PBEsol gives L12 Al3Lu (remark: doubtful) a mean carrier speed at the Fermi energy of 7.240 10⁵ m/s.
PBE predicts that Co3Ir [Pm-3m] (remark: doubtful) has a mean carrier speed at the Fermi energy of 2.858 10⁵ m/s.
PBEsol predicts that CdPtSeTe [P4/mmm] (keeping the PtGeSeTe lattice) (remark: doubtful) has a mean carrier speed at the Fermi energy of 9.214 10⁵ m/s.
PW91 gives hafnium nitride [P63/mmc] ([0001] axis strained uniaxially by +2.4%) (remark: doubtful) a mean carrier speed at the Fermi energy of 5.068 10⁵ m/s.
PBEsol gives TiNaNBr [R3m] a mean carrier speed at the Fermi energy of 1.619 10⁵ m/s and a maximum atom-resolved spin moment of 0.563 μB.
LDA gives GaIn [Pm-3m] (remark: doubtful) a mean carrier speed at the Fermi energy of 14.76 10⁵ m/s.
AM05+SOC predicts that hexagonal close-packed iridium (-2% biaxial strain parallel to (0001)) (remark: doubtful) has a mean carrier speed at the Fermi energy of 5.154 10⁵ m/s.
PBEsol predicts that Ni3Si [Pm-3m] has a mean carrier speed at the Fermi energy of 1.681 10⁵ m/s, a Voigt–Reuss–Hill shear modulus of 119.0 GPa, a modulus of elasticity (Hill average) of 308.0 GPa, an elastic stiffness constant C11 of 363.2 GPa, an elastic stiffness constant C12 of 191.8 GPa and an elastic stiffness constant C44 of 148.3 GPa. Experiment gives it a Young's modulus of 139.3 GPa.
LDA (VWN) predicts that Ni3Cu [Pm-3m] (6 GPa) has a mean carrier speed at the Fermi energy of 2.461 10⁵ m/s and a maximum atom-resolved spin moment of 0.419 μB.
PBEsol gives Sn3Au [I4/mmm] (remark: doubtful) a mean carrier speed at the Fermi energy of 10.13 10⁵ m/s.
PBE gives VTaC2 [P-6m2] ([0001] axis strained uniaxially by +2%) (remark: doubtful) a mean carrier speed at the Fermi energy of 3.276 10⁵ m/s.
LDA predicts that NaCl-type gadolinium bismuthide has a mean carrier speed at the Fermi energy of 7.239 10⁵ m/s and a maximum atom-resolved spin moment of 7.041 μB.
LDA predicts that In2NAs [P3m1] (remark: doubtful) has a mean carrier speed at the Fermi energy of 3.967 10⁵ m/s.
r²SCAN predicts that antimony [Pm-3m] has a mean carrier speed at the Fermi energy of 16.61 10⁵ m/s.
PBEsol gives MnCdO2 [R-3m] (+1.2% biaxial strain parallel to (0001)) a mean carrier speed at the Fermi energy of 2.414 10⁵ m/s and a maximum atom-resolved spin moment of 4.345 μB.
revPBE gives Sn2CGe [R3m] (+0.75% biaxial strain parallel to (0001)) (remark: doubtful) a mean carrier speed at the Fermi energy of 4.336 10⁵ m/s.
PBE predicts that WNi [P4/mmm] (-2.4% biaxial strain in the (001) plane) has a mean carrier speed at the Fermi energy of 3.952 10⁵ m/s, an energy relative to the unstrained structure of 18.33 meV per atom and a mean in-plane normal stress in the tension-positive convention of -8.745 GPa.
r²SCAN predicts that SiPb [P63/mmc] (remark: doubtful) has a mean carrier speed at the Fermi energy of 9.184 10⁵ m/s.
r²SCAN gives CoNiO2 [R-3m] a mean carrier speed at the Fermi energy of 3.956 10⁵ m/s.
PBE gives Si [P63/mmc] (remark: doubtful) a mean carrier speed at the Fermi energy of 14.22 10⁵ m/s.
PBEsol gives L12 Co3Ti (remark: doubtful) a mean carrier speed at the Fermi energy of 2.421 10⁵ m/s.
optB88-vdW predicts that L12 ZrAl3 [Pm-3m] (remark: doubtful) has a mean carrier speed at the Fermi energy of 6.879 10⁵ m/s.
LDA predicts that ZnPbTe2 [R-3m] (keeping the PbCdTe2 lattice) has a mean carrier speed at the Fermi energy of 5.504 10⁵ m/s.
PBE gives HfZrN2 [P-6m2] (+1.6% biaxial strain in the (0001) plane) (remark: doubtful) a mean carrier speed at the Fermi energy of 4.728 10⁵ m/s.